Relaxed structures from a DFT study of the etch step (*O)2SiF2 + HF(g) + HF(g) → (*O)SiF3 + *OH + HF(g) (HF breaking the Si-O back bond, with a second HF as the proton's relay; once the site has reacted with 1 HF) on α-cristobalite SiO2(101) with 4.9 NH2 per nm²

They can include metastable forms, forms that only their symmetry keeps from distorting, and reference structures, such as a clean host or a free molecule. Many lattices were held, and may come from another functional. Learned potentials proposed many of the starting structures, and made any amorphous part.

A slab (4 F, 25 H, 7 N, 56 O and 32 Si atoms), relaxed in r2SCAN+rVV10 with the first 40 atoms held:
124
Lattice="12.8567 0 0 -2.0524 12.6918 0 0 0 25" pbc="T T F"
H 7.08 2.814 6
H 3.353 5.987 6
H -0.375 9.16 6
H 8.755 12.333 6
H 1.73 0.184 6.474
H 10.859 3.357 6.474
H 7.132 6.53 6.474
H 3.405 9.703 6.474
O 5.86 1.102 7.332
O 2.133 4.275 7.332
O 11.262 7.448 7.332
O 7.535 10.621 7.332
Si 6.589 2.542 7.355
Si 2.862 5.715 7.355
Si -0.866 8.888 7.355
Si 8.264 12.061 7.355
Si 2.254 0.295 7.843
O 9.267 0.518 7.774
Si 11.383 3.467 7.843
O 5.539 3.691 7.774
Si 7.656 6.64 7.843
O 1.812 6.864 7.774
Si 3.929 9.813 7.843
O 10.941 10.037 7.774
O 0 2.816 7.898
O 9.129 5.989 7.898
O 5.402 9.162 7.898
O 1.675 12.335 7.898
Si 5.232 0.017 8.345
O 2.383 1.84 8.29
Si 1.505 3.19 8.345
O 11.512 5.013 8.29
Si 10.634 6.363 8.345
O 7.785 8.186 8.29
Si 6.907 9.536 8.345
O 4.058 11.358 8.29
O 7.806 2.577 8.414
O 4.078 5.75 8.414
O 0.351 8.923 8.414
O 9.481 12.096 8.414
Si 9.103 1.722 8.845
Si 10.78 11.239 8.85
O 10.41 2.671 8.869
Si 5.376 4.891 8.851
O 6.682 5.843 8.867
Si 1.648 8.064 8.856
O 2.955 9.024 8.873
O -0.77 12.193 8.866
O 5.275 0.662 9.825
O 1.536 3.823 9.825
O 10.67 6.999 9.823
O 6.921 10.15 9.839
O 8.891 1.153 10.347
O 5.166 4.295 10.337
O 10.577 10.675 10.345
O 1.451 7.501 10.356
Si 4.671 0.428 11.296
O 0.133 2.176 11.321
Si 0.927 3.587 11.298
O 9.262 5.37 11.323
Si 10.065 6.778 11.299
O 5.698 8.325 11.294
Si 6.352 9.809 11.313
O 2.056 11.609 11.365
H 4.304 10.668 11.451
O 3.522 1.512 11.62
O -0.088 4.791 11.641
O 9.058 7.989 11.637
Si 9.505 1.358 11.82
Si 5.735 4.388 11.849
Si -1.674 10.854 11.837
O 5.195 10.868 11.764
O 7.227 3.767 11.925
O 3.514 6.986 11.934
Si 2.041 7.636 11.86
O -0.17 10.273 11.882
O 10.942 0.659 11.971
O 9.613 2.903 12.261
O 2.173 9.187 12.316
O -1.586 12.406 12.285
O 5.875 0.664 12.356
Si 12.465 1.08 12.392
O 2.128 3.585 12.379
Si 8.718 4.26 12.368
O 5.827 5.909 12.372
O 11.271 6.788 12.374
Si 5.042 7.323 12.393
O 7.548 9.961 12.388
Si 1.333 10.572 12.412
Si 3.398 2.659 12.781
O 4.755 3.541 12.815
Si -0.283 5.918 12.798
Si 8.879 9.112 12.805
O 10.205 10.05 12.842
O 8.537 0.551 12.884
O 1.04 6.856 12.865
Si 7.016 0.581 13.445
N 8.878 4.9 13.935
N 5.234 8 13.928
H 7.445 12.3 13.905
N -0.204 1.728 13.952
N 1.386 11.152 13.997
H -0.383 2.72 14.093
H 8.691 5.892 14.068
H 5.177 8.991 14.119
H 1.223 12.134 14.194
N 3.18 1.928 14.301
N -0.546 5.186 14.313
N 8.667 8.385 14.326
F 6.907 1.848 14.388
F 4.8 12.034 14.402
H 2.213 1.792 14.582
H 11.335 5.088 14.577
H 2.059 10.761 14.639
F 7.9 11.917 14.65
H 12.303 1.192 14.736
H 8.497 4.368 14.707
H 7.733 8.437 14.717
H 5.075 7.463 14.766
H 9.352 8.598 15.037
H 3.748 2.242 15.074
H 0.016 5.479 15.097
H 6.986 10.739 15.371
F 6.506 10.046 15.792

A slab (4 F, 25 H, 7 N, 56 O and 32 Si atoms), relaxed in r2SCAN+rVV10 with the first 40 atoms held:
124
Lattice="12.8567 0 0 -2.0524 12.6918 0 0 0 25" pbc="T T F"
H 7.08 2.814 6
H 3.353 5.987 6
H -0.375 9.16 6
H 8.755 12.333 6
H 1.73 0.184 6.474
H 10.859 3.357 6.474
H 7.132 6.53 6.474
H 3.405 9.703 6.474
O 5.86 1.102 7.332
O 2.133 4.275 7.332
O 11.262 7.448 7.332
O 7.535 10.621 7.332
Si 6.589 2.542 7.355
Si 2.862 5.715 7.355
Si -0.866 8.888 7.355
Si 8.264 12.061 7.355
Si 2.254 0.295 7.843
O 9.267 0.518 7.774
Si 11.383 3.467 7.843
O 5.539 3.691 7.774
Si 7.656 6.64 7.843
O 1.812 6.864 7.774
Si 3.929 9.813 7.843
O 10.941 10.037 7.774
O 0 2.816 7.898
O 9.129 5.989 7.898
O 5.402 9.162 7.898
O 1.675 12.335 7.898
Si 5.232 0.017 8.345
O 2.383 1.84 8.29
Si 1.505 3.19 8.345
O 11.512 5.013 8.29
Si 10.634 6.363 8.345
O 7.785 8.186 8.29
Si 6.907 9.536 8.345
O 4.058 11.358 8.29
O 7.806 2.577 8.414
O 4.078 5.75 8.414
O 0.351 8.923 8.414
O 9.481 12.096 8.414
Si 9.1 1.723 8.836
Si 10.779 11.24 8.844
O 10.41 2.669 8.872
Si 5.374 4.89 8.854
O 6.681 5.846 8.866
Si 1.648 8.063 8.858
O 2.957 9.021 8.873
O -0.772 12.191 8.868
O 5.293 0.642 9.831
O 1.572 3.82 9.825
O 10.682 6.991 9.829
O 6.908 10.182 9.832
O 8.877 1.122 10.325
O 5.17 4.309 10.346
O 10.542 10.664 10.332
O 1.461 7.487 10.356
O 0.365 2.023 11.296
Si 1.079 3.475 11.319
O 9.478 5.185 11.301
Si 10.178 6.643 11.319
O 5.782 8.325 11.292
Si 6.494 9.766 11.329
Si 4.955 0.316 11.383
O 2.307 11.489 11.421
H 4.444 10.68 11.547
O -0.072 10.258 11.643
O 11.063 0.646 11.784
Si 9.579 1.252 11.754
O 7.313 3.79 11.808
Si 5.818 4.39 11.829
O 0.009 4.597 11.76
Si 2.092 7.587 11.848
O 9.095 7.755 11.769
Si -1.599 10.754 11.78
O 3.834 1.361 11.888
O 3.592 6.982 11.852
O 5.337 10.82 11.91
O 6.317 0.414 12.242
Si 12.56 0.99 12.349
O 2.322 3.473 12.34
O 11.418 6.681 12.348
O 7.754 9.905 12.306
O 9.586 2.736 12.356
Si 8.794 4.158 12.351
O 5.919 5.917 12.356
Si 5.098 7.304 12.365
O 2.186 9.117 12.36
Si 1.369 10.524 12.36
O -1.567 12.266 12.361
O 8.786 0.201 12.801
Si -0.166 5.801 12.84
Si 9.012 8.992 12.822
O 10.395 9.833 12.796
Si 3.588 2.622 12.895
O 4.918 3.546 12.858
O 1.171 6.717 12.853
Si 5.057 12.242 13.429
H 7.435 12.503 13.373
N -0.214 1.658 13.906
N 8.93 4.826 13.908
N 5.254 8.002 13.911
N 1.028 11.093 13.914
F 3.789 11.299 13.87
H -0.373 2.653 14.038
H 8.734 5.814 14.037
H 4.912 8.948 14.05
H 0.236 11.713 14.013
F 6.066 11.175 14.296
N -0.449 5.161 14.388
N 8.712 8.421 14.391
N 3.251 2.207 14.496
H 1.794 11.379 14.505
F 7.067 0.65 14.61
F 8.389 11.822 14.629
H 12.263 1.131 14.681
H 2.312 1.895 14.71
H 8.57 4.295 14.69
H 11.44 5.099 14.679
H 4.985 7.432 14.702
H 7.737 8.319 14.65
H 7.539 11.388 14.717
H 3.946 1.741 15.06
H 0.155 5.419 15.153
H 9.267 8.772 15.157

A slab (4 F, 25 H, 7 N, 56 O and 32 Si atoms), relaxed in r2SCAN+rVV10 with the first 40 atoms held:
124
Lattice="12.8567 0 0 -2.0524 12.6918 0 0 0 25" pbc="T T F"
H 7.08 2.814 6
H 3.353 5.987 6
H -0.375 9.16 6
H 8.755 12.333 6
H 1.73 0.184 6.474
H 10.859 3.357 6.474
H 7.132 6.53 6.474
H 3.405 9.703 6.474
O 5.86 1.102 7.332
O 2.133 4.275 7.332
O 11.262 7.448 7.332
O 7.535 10.621 7.332
Si 6.589 2.542 7.355
Si 2.862 5.715 7.355
Si -0.866 8.888 7.355
Si 8.264 12.061 7.355
Si 2.254 0.295 7.843
O 9.267 0.518 7.774
Si 11.383 3.467 7.843
O 5.539 3.691 7.774
Si 7.656 6.64 7.843
O 1.812 6.864 7.774
Si 3.929 9.813 7.843
O 10.941 10.037 7.774
O 0 2.816 7.898
O 9.129 5.989 7.898
O 5.402 9.162 7.898
O 1.675 12.335 7.898
Si 5.232 0.017 8.345
O 2.383 1.84 8.29
Si 1.505 3.19 8.345
O 11.512 5.013 8.29
Si 10.634 6.363 8.345
O 7.785 8.186 8.29
Si 6.907 9.536 8.345
O 4.058 11.358 8.29
O 7.806 2.577 8.414
O 4.078 5.75 8.414
O 0.351 8.923 8.414
O 9.481 12.096 8.414
Si 9.098 1.72 8.845
O 10.409 2.664 8.876
Si 5.375 4.893 8.852
O 6.679 5.851 8.864
Si 1.648 8.063 8.856
O 2.955 9.021 8.864
Si 10.777 11.237 8.851
O -0.774 12.189 8.867
O 5.312 0.638 9.829
O 1.564 3.822 9.824
O 10.703 7.021 9.813
O 6.932 10.192 9.821
O 8.858 1.119 10.348
O 5.184 4.324 10.348
O 1.463 7.483 10.349
O 10.525 10.682 10.345
H 5.323 11.817 10.935
O 0.255 2.134 11.334
Si 1.011 3.565 11.315
O 9.347 5.348 11.277
Si 10.142 6.754 11.296
Si 6.499 9.931 11.344
Si 4.827 0.416 11.366
O 2.045 11.668 11.412
O 5.623 8.6 11.464
O -0.033 4.741 11.672
O 9.104 7.927 11.681
O -0.149 10.257 11.732
O 5.542 11.262 11.7
Si 9.545 1.37 11.786
O 3.806 1.601 11.758
Si 5.792 4.509 11.839
Si 2.06 7.659 11.848
Si -1.647 10.823 11.807
O 10.993 0.687 11.87
O 7.268 3.856 11.913
O 3.553 7.038 11.917
O 9.65 2.912 12.207
O 5.935 6.073 12.243
O 6.155 0.481 12.279
Si 8.774 4.276 12.34
O 2.164 9.205 12.28
O 7.744 10.004 12.335
O -1.587 12.358 12.317
Si 12.505 1.061 12.38
O 2.22 3.59 12.378
O 11.344 6.758 12.368
Si 5.047 7.414 12.423
Si 1.311 10.582 12.379
Si -0.212 5.889 12.812
Si 8.989 9.074 12.824
Si 3.535 2.771 12.863
O 4.823 3.761 12.884
O 1.103 6.833 12.86
O 10.335 9.965 12.869
O 8.626 0.604 12.963
Si 4.956 12.214 13.339
F 3.819 11.066 13.597
H 9.223 0.436 13.728
N -0.238 1.703 13.946
N 8.978 4.908 13.906
H 8.819 5.903 14.047
N 5.219 7.971 14.023
N 1.05 11.07 13.98
H -0.345 2.705 14.085
F 6.083 11.192 14.096
H 4.864 8.902 14.216
H 0.246 11.652 14.17
N -0.47 5.176 14.334
N 8.668 8.399 14.347
N 3.244 2.24 14.439
H 1.84 11.332 14.548
H 2.322 1.877 14.644
H 11.417 5.085 14.617
H 7.688 8.28 14.588
F 6.8 0.416 14.672
H 12.219 1.186 14.718
H 8.599 4.388 14.687
H 7.438 11.612 14.669
H 4.947 7.343 14.769
F 8.164 12.218 14.839
H 3.967 1.763 14.957
H 0.12 5.441 15.109
H 9.213 8.695 15.143

A slab (4 F, 25 H, 7 N, 56 O and 32 Si atoms), relaxed in r2SCAN+rVV10 with the first 40 atoms held:
124
Lattice="12.8567 0 0 -2.0524 12.6918 0 0 0 25" pbc="T T F"
H 7.08 2.814 6
H 3.353 5.987 6
H -0.375 9.16 6
H 8.755 12.333 6
H 1.73 0.184 6.474
H 10.859 3.357 6.474
H 7.132 6.53 6.474
H 3.405 9.703 6.474
O 5.86 1.102 7.332
O 2.133 4.275 7.332
O 11.262 7.448 7.332
O 7.535 10.621 7.332
Si 6.589 2.542 7.355
Si 2.862 5.715 7.355
Si -0.866 8.888 7.355
Si 8.264 12.061 7.355
Si 2.254 0.295 7.843
O 9.267 0.518 7.774
Si 11.383 3.467 7.843
O 5.539 3.691 7.774
Si 7.656 6.64 7.843
O 1.812 6.864 7.774
Si 3.929 9.813 7.843
O 10.941 10.037 7.774
O 0 2.816 7.898
O 9.129 5.989 7.898
O 5.402 9.162 7.898
O 1.675 12.335 7.898
Si 5.232 0.017 8.345
O 2.383 1.84 8.29
Si 1.505 3.19 8.345
O 11.512 5.013 8.29
Si 10.634 6.363 8.345
O 7.785 8.186 8.29
Si 6.907 9.536 8.345
O 4.058 11.358 8.29
O 7.806 2.577 8.414
O 4.078 5.75 8.414
O 0.351 8.923 8.414
O 9.481 12.096 8.414
Si 9.104 1.724 8.836
Si 10.777 11.239 8.848
O 10.411 2.673 8.87
Si 5.375 4.89 8.856
O 6.682 5.843 8.867
Si 1.649 8.064 8.85
O 2.954 9.019 8.866
O -0.772 12.191 8.868
O 1.521 3.867 9.797
O 10.687 6.981 9.83
O 6.97 10.134 9.846
O 5.257 0.623 9.863
O 8.878 1.137 10.318
O 1.448 7.483 10.343
O 10.553 10.672 10.343
O 5.168 4.309 10.35
Si 4.613 0.427 11.334
O 0.304 2.141 11.348
Si 0.956 3.62 11.278
O 9.326 5.277 11.312
Si 10.085 6.701 11.294
O 5.703 8.336 11.299
Si 6.356 9.811 11.303
O 1.863 11.667 11.371
O -0.136 4.754 11.629
O 9.028 7.883 11.621
O 3.537 1.587 11.668
O 5.212 10.853 11.737
O 11.044 0.662 11.787
Si 9.558 1.284 11.767
Si 2.034 7.62 11.845
Si -1.683 10.795 11.83
O 7.247 3.769 11.906
Si 5.76 4.391 11.857
O 3.515 6.985 11.929
O -0.211 10.144 11.864
H 5.522 11.752 11.948
Si 12.522 1.042 12.348
O 9.628 2.817 12.267
O 2.195 3.767 12.295
O 2.144 9.165 12.313
O -1.563 12.335 12.325
Si 8.753 4.18 12.362
O 5.847 5.921 12.378
O 11.265 6.76 12.397
Si 5.039 7.321 12.378
O 7.586 9.904 12.405
Si 1.284 10.535 12.378
O 5.773 0.549 12.49
O 8.614 0.37 12.732
Si 3.372 2.774 12.796
Si -0.284 5.881 12.797
O 1.042 6.815 12.842
Si 8.912 8.994 12.785
O 10.203 9.966 12.835
O 4.802 3.545 12.851
H 7.012 12.639 13.489
H 7.597 10.847 13.683
N 12.579 1.689 13.923
N 8.927 4.82 13.931
N 5.233 8.022 13.925
Si 6.28 0.598 13.995
H 12.337 2.67 14.045
H 4.881 8.967 14.043
N 1.389 11.148 13.953
H 8.76 5.814 14.068
H 0.99 12.054 14.159
F 7.138 1.873 14.34
N 2.883 2.283 14.329
N -0.524 5.145 14.309
N 8.657 8.278 14.305
F 7.763 11.452 14.418
H 1.893 2.093 14.452
F 4.953 11.977 14.47
H 11.373 5.07 14.627
H 7.68 8.154 14.556
H 12.211 1.137 14.686
H 8.529 4.29 14.696
H 4.963 7.462 14.723
H 1.322 10.534 14.75
F 5.085 0.716 15.029
H 3.472 1.8 14.983
H 0.119 5.318 15.066
H 9.189 8.616 15.093

A slab (4 F, 25 H, 7 N, 56 O and 32 Si atoms), relaxed in r2SCAN+rVV10 with the first 40 atoms held:
124
Lattice="12.8567 0 0 -2.0524 12.6918 0 0 0 25" pbc="T T F"
H 7.08 2.814 6
H 3.353 5.987 6
H -0.375 9.16 6
H 8.755 12.333 6
H 1.73 0.184 6.474
H 10.859 3.357 6.474
H 7.132 6.53 6.474
H 3.405 9.703 6.474
O 5.86 1.102 7.332
O 2.133 4.275 7.332
O 11.262 7.448 7.332
O 7.535 10.621 7.332
Si 6.589 2.542 7.355
Si 2.862 5.715 7.355
Si -0.866 8.888 7.355
Si 8.264 12.061 7.355
Si 2.254 0.295 7.843
O 9.267 0.518 7.774
Si 11.383 3.467 7.843
O 5.539 3.691 7.774
Si 7.656 6.64 7.843
O 1.812 6.864 7.774
Si 3.929 9.813 7.843
O 10.941 10.037 7.774
O 0 2.816 7.898
O 9.129 5.989 7.898
O 5.402 9.162 7.898
O 1.675 12.335 7.898
Si 5.232 0.017 8.345
O 2.383 1.84 8.29
Si 1.505 3.19 8.345
O 11.512 5.013 8.29
Si 10.634 6.363 8.345
O 7.785 8.186 8.29
Si 6.907 9.536 8.345
O 4.058 11.358 8.29
O 7.806 2.577 8.414
O 4.078 5.75 8.414
O 0.351 8.923 8.414
O 9.481 12.096 8.414
Si 10.776 11.24 8.846
Si 9.104 1.719 8.85
O 10.409 2.672 8.865
Si 5.377 4.891 8.852
O 6.681 5.845 8.866
Si 1.649 8.065 8.857
O 2.953 9.028 8.875
O -0.767 12.185 8.869
O 5.284 0.633 9.837
O 1.542 3.819 9.828
O 10.663 7 9.824
O 6.925 10.163 9.828
O 8.899 1.143 10.343
O 5.171 4.297 10.339
O 10.548 10.675 10.34
O 1.451 7.523 10.366
Si 4.67 0.458 11.308
O 0.127 2.175 11.314
Si 0.916 3.588 11.294
O 9.229 5.392 11.328
Si 10.048 6.788 11.299
O 5.681 8.347 11.276
Si 6.328 9.836 11.292
H 4.271 10.662 11.388
O 2.03 11.641 11.435
O 3.516 1.556 11.562
O -0.095 4.799 11.621
O 9.052 8.011 11.633
O 5.156 10.895 11.694
Si 9.478 1.355 11.837
Si -1.736 10.859 11.837
Si 5.729 4.405 11.856
Si 2.018 7.655 11.88
O -0.238 10.236 11.897
O 10.926 0.664 11.984
O 7.216 3.777 11.957
O 3.499 7.037 11.972
O 9.627 2.92 12.219
O -1.605 12.407 12.286
O 5.817 0.685 12.414
Si 12.442 1.089 12.387
O 2.103 3.586 12.395
Si 8.721 4.259 12.368
O 5.812 5.932 12.361
O 11.254 6.786 12.376
Si 5.043 7.355 12.395
O 2.106 9.213 12.354
O 7.52 9.985 12.367
Si 1.258 10.587 12.392
Si 3.388 2.668 12.758
O 4.731 3.566 12.814
Si -0.301 5.911 12.792
Si 8.83 9.124 12.802
O 8.472 0.626 12.871
O 1.015 6.861 12.868
O 10.154 10.074 12.868
Si 7 0.544 13.475
N -0.196 1.744 13.945
N 8.91 4.883 13.941
N 5.289 8.049 13.919
N 1.209 11.272 13.994
H 1.259 12.3 14.004
H -0.354 2.743 14.068
H 8.712 5.87 14.087
H 5.136 9.038 14.076
N 3.178 1.861 14.248
N -0.553 5.154 14.295
N 8.585 8.385 14.311
F 4.769 11.926 14.327
F 6.83 1.734 14.509
H 0.345 11.034 14.476
H 2.212 1.801 14.561
H 11.328 5.047 14.559
H 7.612 8.289 14.588
H 12.276 1.239 14.732
H 8.544 4.34 14.713
H 5.006 7.561 14.757
H 3.794 2.105 15.011
H 0.01 5.438 15.084
H 9.159 8.661 15.093
H 2.15 10.863 15.095
F 2.603 10.634 15.972
H 4.015 10.013 16.164
F 4.841 9.564 16.302

A slab (4 F, 25 H, 7 N, 56 O and 32 Si atoms), relaxed in r2SCAN+rVV10 with the first 40 atoms held:
124
Lattice="12.8567 0 0 -2.0524 12.6918 0 0 0 25" pbc="T T F"
H 7.08 2.814 6
H 3.353 5.987 6
H -0.375 9.16 6
H 8.755 12.333 6
H 1.73 0.184 6.474
H 10.859 3.357 6.474
H 7.132 6.53 6.474
H 3.405 9.703 6.474
O 5.86 1.102 7.332
O 2.133 4.275 7.332
O 11.262 7.448 7.332
O 7.535 10.621 7.332
Si 6.589 2.542 7.355
Si 2.862 5.715 7.355
Si -0.866 8.888 7.355
Si 8.264 12.061 7.355
Si 2.254 0.295 7.843
O 9.267 0.518 7.774
Si 11.383 3.467 7.843
O 5.539 3.691 7.774
Si 7.656 6.64 7.843
O 1.812 6.864 7.774
Si 3.929 9.813 7.843
O 10.941 10.037 7.774
O 0 2.816 7.898
O 9.129 5.989 7.898
O 5.402 9.162 7.898
O 1.675 12.335 7.898
Si 5.232 0.017 8.345
O 2.383 1.84 8.29
Si 1.505 3.19 8.345
O 11.512 5.013 8.29
Si 10.634 6.363 8.345
O 7.785 8.186 8.29
Si 6.907 9.536 8.345
O 4.058 11.358 8.29
O 7.806 2.577 8.414
O 4.078 5.75 8.414
O 0.351 8.923 8.414
O 9.481 12.096 8.414
Si 9.105 1.721 8.846
Si 10.773 11.241 8.842
O 10.409 2.674 8.864
Si 5.378 4.892 8.853
O 6.681 5.846 8.864
Si 1.649 8.064 8.853
O 2.952 9.029 8.877
O -0.767 12.182 8.871
O 1.554 3.825 9.823
O 10.68 7.006 9.821
O 6.937 10.151 9.831
O 5.267 0.6 9.86
O 8.909 1.135 10.332
O 5.181 4.306 10.343
O 10.505 10.686 10.333
O 1.45 7.502 10.355
O 0.221 2.141 11.329
Si 0.963 3.58 11.301
O 9.259 5.379 11.31
Si 10.072 6.776 11.296
O 5.688 8.349 11.299
Si 6.347 9.831 11.299
H 4.315 10.708 11.312
Si 4.696 0.438 11.36
O 1.995 11.641 11.48
O -0.086 4.762 11.628
O 9.068 7.991 11.638
O 3.585 1.559 11.667
O 5.185 10.904 11.679
Si 9.526 1.349 11.809
O -0.243 10.194 11.778
Si -1.736 10.831 11.812
O 10.98 0.657 11.919
O 7.252 3.77 11.923
Si 5.767 4.406 11.852
O 3.518 7.004 11.937
Si 2.033 7.615 11.861
O 9.677 2.914 12.19
Si 8.755 4.241 12.345
O 2.117 9.177 12.335
Si 1.229 10.52 12.347
O -1.572 12.365 12.312
O 5.876 0.572 12.45
Si 12.484 1.064 12.38
O 2.158 3.63 12.384
O 5.863 5.938 12.358
O 11.276 6.766 12.376
Si 5.05 7.334 12.395
O 7.544 9.977 12.369
Si 3.423 2.715 12.831
O 4.79 3.583 12.831
Si -0.286 5.881 12.793
Si 8.846 9.105 12.802
O 8.543 0.624 12.854
O 1.037 6.826 12.859
O 10.181 10.04 12.865
Si 7.088 0.459 13.485
N -0.212 1.716 13.945
N 8.932 4.857 13.924
N 5.225 8.006 13.949
N 1.044 11.085 13.999
H -0.359 2.717 14.059
H 8.702 5.837 14.071
H 4.833 8.925 14.137
H 0.206 11.662 14.083
N -0.544 5.144 14.302
N 8.58 8.374 14.311
F 5.045 11.807 14.306
N 3.119 2.132 14.376
F 6.9 1.625 14.54
H 2.165 1.888 14.609
H 11.345 5.056 14.593
H 7.606 8.315 14.594
H 0.95 10.307 14.649
H 12.222 1.22 14.718
H 8.561 4.301 14.685
H 4.988 7.404 14.729
H 2.009 11.874 14.688
H 3.806 1.62 14.912
H 0.073 5.341 15.074
H 9.181 8.594 15.09
F 2.672 12.367 15.324
H 3.36 10.894 15.623
F 3.405 9.947 15.662

A slab (4 F, 25 H, 7 N, 56 O and 32 Si atoms), relaxed in r2SCAN+rVV10 with the first 40 atoms held:
124
Lattice="12.8567 0 0 -2.0524 12.6918 0 0 0 25" pbc="T T F"
H 7.08 2.814 6
H 3.353 5.987 6
H -0.375 9.16 6
H 8.755 12.333 6
H 1.73 0.184 6.474
H 10.859 3.357 6.474
H 7.132 6.53 6.474
H 3.405 9.703 6.474
O 5.86 1.102 7.332
O 2.133 4.275 7.332
O 11.262 7.448 7.332
O 7.535 10.621 7.332
Si 6.589 2.542 7.355
Si 2.862 5.715 7.355
Si -0.866 8.888 7.355
Si 8.264 12.061 7.355
Si 2.254 0.295 7.843
O 9.267 0.518 7.774
Si 11.383 3.467 7.843
O 5.539 3.691 7.774
Si 7.656 6.64 7.843
O 1.812 6.864 7.774
Si 3.929 9.813 7.843
O 10.941 10.037 7.774
O 0 2.816 7.898
O 9.129 5.989 7.898
O 5.402 9.162 7.898
O 1.675 12.335 7.898
Si 5.232 0.017 8.345
O 2.383 1.84 8.29
Si 1.505 3.19 8.345
O 11.512 5.013 8.29
Si 10.634 6.363 8.345
O 7.785 8.186 8.29
Si 6.907 9.536 8.345
O 4.058 11.358 8.29
O 7.806 2.577 8.414
O 4.078 5.75 8.414
O 0.351 8.923 8.414
O 9.481 12.096 8.414
Si 9.104 1.72 8.849
Si 10.779 11.238 8.849
O 10.408 2.673 8.867
Si 5.377 4.893 8.852
O 6.682 5.845 8.866
Si 1.648 8.065 8.855
O 2.955 9.025 8.875
O -0.77 12.19 8.867
O 5.278 0.644 9.832
O 1.542 3.83 9.822
O 10.665 6.998 9.825
O 6.913 10.17 9.827
O 5.173 4.314 10.347
O 10.57 10.662 10.339
O 8.91 1.148 10.352
O 1.444 7.502 10.354
Si 4.687 0.454 11.314
O 0.132 2.183 11.301
Si 0.926 3.593 11.291
O 9.266 5.366 11.333
Si 10.064 6.777 11.302
O 5.692 8.341 11.274
Si 6.34 9.829 11.296
H 4.282 10.671 11.445
O 2.059 11.643 11.445
O 3.546 1.554 11.604
O -0.091 4.797 11.63
O 9.048 7.982 11.646
O 5.176 10.878 11.746
Si 9.519 1.347 11.831
Si -1.678 10.845 11.829
Si 5.736 4.418 11.861
O 3.502 7.007 11.935
Si 2.022 7.65 11.86
O -0.186 10.223 11.876
O 10.963 0.666 11.996
O 7.223 3.79 11.952
O -1.563 12.401 12.246
O 9.604 2.894 12.272
O 2.143 9.198 12.322
O 5.895 0.701 12.366
Si 12.5 1.08 12.386
O 2.125 3.6 12.377
Si 8.724 4.259 12.382
O 5.828 5.944 12.383
O 11.269 6.79 12.378
Si 5.03 7.348 12.375
O 7.547 9.983 12.352
Si 1.301 10.586 12.432
Si 3.401 2.685 12.779
O 4.745 3.588 12.831
Si -0.287 5.914 12.797
Si 8.863 9.124 12.792
O 10.186 10.064 12.845
O 8.554 0.526 12.884
O 1.032 6.859 12.868
Si 7.037 0.559 13.454
N -0.11 1.719 13.935
N 8.906 4.896 13.948
N 5.219 8.07 13.91
H 7.45 12.199 13.892
H 4.922 9.034 14.014
N 1.354 11.226 13.992
H -0.334 2.691 14.125
H 8.739 5.89 14.087
H 1.318 12.234 14.117
N 3.196 1.927 14.286
N -0.542 5.17 14.306
N 8.623 8.406 14.317
F 6.946 1.809 14.424
F 4.802 11.993 14.377
H 2.229 1.772 14.557
H 11.341 5.06 14.572
H 7.649 8.329 14.592
H 12.584 1.119 14.735
H 8.535 4.366 14.726
H 4.919 7.54 14.718
F 7.833 11.778 14.655
H 0.883 10.76 14.753
H 3.754 2.243 15.066
H 0.023 5.454 15.092
H 9.184 8.745 15.086
H 9.376 11.818 15.114
F 10.247 11.901 15.467
